{"formula": "SrSi₆", "sg": "No. 63", "xc": "r2SCAN", "intensity reflection coefficient at 450 nm [%]": 53, "intensity reflection coefficient at 550 nm [%]": 45, "intensity reflection coefficient at 633 nm [%]": 43, "intensity reflection coefficient at 650 nm [%]": 43}
{"formula": "Y₄Pd₃Al", "sg": "No. 25", "xc": "r2SCAN", "intensity reflection coefficient at 450 nm [%]": 43, "intensity reflection coefficient at 550 nm [%]": 56, "intensity reflection coefficient at 633 nm [%]": 55, "intensity reflection coefficient at 650 nm [%]": 55}
{"formula": "Sc₆Ni₁₆Ga₇", "sg": "No. 225", "xc": "r2SCAN", "intensity reflection coefficient at 450 nm [%]": 49, "intensity reflection coefficient at 550 nm [%]": 56, "intensity reflection coefficient at 633 nm [%]": 61, "intensity reflection coefficient at 650 nm [%]": 61}
{"formula": "Sc₄NiRh₂Ag", "sg": "No. 166", "xc": "r2SCAN", "intensity reflection coefficient at 450 nm [%]": 32, "intensity reflection coefficient at 550 nm [%]": 36, "intensity reflection coefficient at 633 nm [%]": 51, "intensity reflection coefficient at 650 nm [%]": 53}
{"formula": "rock-salt plutonium monotelluride", "xc": "r²SCAN+rVV10", "intensity reflection coefficient at 450 nm [%]": 23, "intensity reflection coefficient at 550 nm [%]": 21, "intensity reflection coefficient at 633 nm [%]": 27, "intensity reflection coefficient at 650 nm [%]": 29}
{"formula": "Hf6IrSb2", "sg": "P-62m", "xc": "r2SCAN", "intensity reflection coefficient at 450 nm [%]": 51, "intensity reflection coefficient at 550 nm [%]": 52, "intensity reflection coefficient at 633 nm [%]": 56, "intensity reflection coefficient at 650 nm [%]": 56}
{"formula": "AgGa₅Bi", "sg": "No. 123", "xc": "r2SCAN", "intensity reflection coefficient at 450 nm [%]": 83, "intensity reflection coefficient at 550 nm [%]": 83, "intensity reflection coefficient at 633 nm [%]": 84, "intensity reflection coefficient at 650 nm [%]": 84}
{"formula": "In2Ga7", "sg": "P-31m", "xc": "r2SCAN", "intensity reflection coefficient at 450 nm [%]": 85, "intensity reflection coefficient at 550 nm [%]": 82, "intensity reflection coefficient at 633 nm [%]": 77, "intensity reflection coefficient at 650 nm [%]": 76}
{"formula": "SrRhSi₂", "sg": "No. 11", "xc": "r2SCAN", "intensity reflection coefficient at 450 nm [%]": 41, "intensity reflection coefficient at 550 nm [%]": 44, "intensity reflection coefficient at 633 nm [%]": 48, "intensity reflection coefficient at 650 nm [%]": 47}
{"formula": "MgPd4Al3", "sg": "P4/mmm", "xc": "r2SCAN", "intensity reflection coefficient at 450 nm [%]": 20, "intensity reflection coefficient at 550 nm [%]": 59, "intensity reflection coefficient at 633 nm [%]": 86, "intensity reflection coefficient at 650 nm [%]": 89}
{"formula": "LaRh₂Zn₂", "sg": "No. 139", "xc": "r2SCAN", "intensity reflection coefficient at 450 nm [%]": 50, "intensity reflection coefficient at 550 nm [%]": 57, "intensity reflection coefficient at 633 nm [%]": 56, "intensity reflection coefficient at 650 nm [%]": 57}
{"formula": "La4N2BrCl", "sg": "P-6m2", "xc": "r2SCAN", "intensity reflection coefficient at 450 nm [%]": 8, "intensity reflection coefficient at 550 nm [%]": 54, "intensity reflection coefficient at 633 nm [%]": 61, "intensity reflection coefficient at 650 nm [%]": 62}
{"formula": "RhAg₂Ga₈", "sg": "No. 12", "xc": "r2SCAN", "intensity reflection coefficient at 450 nm [%]": 69, "intensity reflection coefficient at 550 nm [%]": 70, "intensity reflection coefficient at 633 nm [%]": 69, "intensity reflection coefficient at 650 nm [%]": 69}
{"formula": "CaPdPtGa₂", "sg": "No. 119", "xc": "r2SCAN", "intensity reflection coefficient at 450 nm [%]": 54, "intensity reflection coefficient at 550 nm [%]": 67, "intensity reflection coefficient at 633 nm [%]": 70, "intensity reflection coefficient at 650 nm [%]": 71}
{"formula": "Zr₂RhGa₈", "sg": "No. 123", "xc": "r2SCAN", "intensity reflection coefficient at 450 nm [%]": 53, "intensity reflection coefficient at 550 nm [%]": 55, "intensity reflection coefficient at 633 nm [%]": 55, "intensity reflection coefficient at 650 nm [%]": 55}
{"formula": "Mn₂SbAs", "sg": "No. 187", "xc": "r2SCAN", "intensity reflection coefficient at 450 nm [%]": 46, "intensity reflection coefficient at 550 nm [%]": 50, "intensity reflection coefficient at 633 nm [%]": 57, "intensity reflection coefficient at 650 nm [%]": 59}
{"formula": "HfRhCuIn", "sg": "No. 216", "xc": "r2SCAN", "intensity reflection coefficient at 450 nm [%]": 49, "intensity reflection coefficient at 550 nm [%]": 35, "intensity reflection coefficient at 633 nm [%]": 40, "intensity reflection coefficient at 650 nm [%]": 44}
{"formula": "Sc₃RhAl₃Sn₂", "sg": "No. 189", "xc": "r2SCAN", "intensity reflection coefficient at 450 nm [%]": 48, "intensity reflection coefficient at 550 nm [%]": 47, "intensity reflection coefficient at 633 nm [%]": 50, "intensity reflection coefficient at 650 nm [%]": 52}
{"formula": "HfAu₄Zn₃", "sg": "No. 123", "xc": "r2SCAN", "intensity reflection coefficient at 450 nm [%]": 54, "intensity reflection coefficient at 550 nm [%]": 58, "intensity reflection coefficient at 633 nm [%]": 61, "intensity reflection coefficient at 650 nm [%]": 62}
{"formula": "La₆RhPt₅", "sg": "No. 12", "xc": "r2SCAN", "intensity reflection coefficient at 450 nm [%]": 39, "intensity reflection coefficient at 550 nm [%]": 53, "intensity reflection coefficient at 633 nm [%]": 69, "intensity reflection coefficient at 650 nm [%]": 68}
{"formula": "Pd₄Pt₃Zn₂", "sg": "No. 12", "xc": "r2SCAN", "intensity reflection coefficient at 450 nm [%]": 62, "intensity reflection coefficient at 550 nm [%]": 68, "intensity reflection coefficient at 633 nm [%]": 70, "intensity reflection coefficient at 650 nm [%]": 71}
{"formula": "Sc₃Zn₄Ga₄", "sg": "No. 71", "xc": "r2SCAN", "intensity reflection coefficient at 450 nm [%]": 52, "intensity reflection coefficient at 550 nm [%]": 51, "intensity reflection coefficient at 633 nm [%]": 54, "intensity reflection coefficient at 650 nm [%]": 54}
{"formula": "Sc₂TaIr₉", "sg": "No. 123", "xc": "r2SCAN", "intensity reflection coefficient at 450 nm [%]": 57, "intensity reflection coefficient at 550 nm [%]": 52, "intensity reflection coefficient at 633 nm [%]": 57, "intensity reflection coefficient at 650 nm [%]": 56}
{"formula": "AgZn4Al2", "sg": "R-3m", "xc": "r2SCAN", "intensity reflection coefficient at 450 nm [%]": 90, "intensity reflection coefficient at 550 nm [%]": 89, "intensity reflection coefficient at 633 nm [%]": 89, "intensity reflection coefficient at 650 nm [%]": 88}
{"formula": "Y₃Zr₃NbN₈", "sg": "No. 166", "xc": "r2SCAN", "intensity reflection coefficient at 450 nm [%]": 32, "intensity reflection coefficient at 550 nm [%]": 16, "intensity reflection coefficient at 633 nm [%]": 8, "intensity reflection coefficient at 650 nm [%]": 6}
{"formula": "TiNb₁₄Sn", "sg": "No. 123", "xc": "r2SCAN", "intensity reflection coefficient at 450 nm [%]": 54, "intensity reflection coefficient at 550 nm [%]": 54, "intensity reflection coefficient at 633 nm [%]": 63, "intensity reflection coefficient at 650 nm [%]": 64}
{"formula": "Ba₂Ir₃PdSn₄", "sg": "No. 115", "xc": "r2SCAN", "intensity reflection coefficient at 450 nm [%]": 42, "intensity reflection coefficient at 550 nm [%]": 52, "intensity reflection coefficient at 633 nm [%]": 55, "intensity reflection coefficient at 650 nm [%]": 56}
{"formula": "Ta₄W₃", "sg": "No. 166", "xc": "r2SCAN", "intensity reflection coefficient at 450 nm [%]": 51, "intensity reflection coefficient at 550 nm [%]": 54, "intensity reflection coefficient at 633 nm [%]": 55, "intensity reflection coefficient at 650 nm [%]": 55}
{"formula": "MgSn2", "sg": "R-3m", "xc": "r2SCAN", "intensity reflection coefficient at 450 nm [%]": 67, "intensity reflection coefficient at 550 nm [%]": 70, "intensity reflection coefficient at 633 nm [%]": 66, "intensity reflection coefficient at 650 nm [%]": 65}
{"formula": "Zn₄In", "sg": "No. 63", "xc": "r2SCAN", "intensity reflection coefficient at 450 nm [%]": 88, "intensity reflection coefficient at 550 nm [%]": 87, "intensity reflection coefficient at 633 nm [%]": 85, "intensity reflection coefficient at 650 nm [%]": 85}
{"formula": "TiRhPdSn", "sg": "No. 119", "xc": "r2SCAN", "intensity reflection coefficient at 450 nm [%]": 51, "intensity reflection coefficient at 550 nm [%]": 50, "intensity reflection coefficient at 633 nm [%]": 49, "intensity reflection coefficient at 650 nm [%]": 49}
{"formula": "Rh₅Zn₄Si", "sg": "No. 123", "xc": "r2SCAN", "intensity reflection coefficient at 450 nm [%]": 48, "intensity reflection coefficient at 550 nm [%]": 50, "intensity reflection coefficient at 633 nm [%]": 54, "intensity reflection coefficient at 650 nm [%]": 54}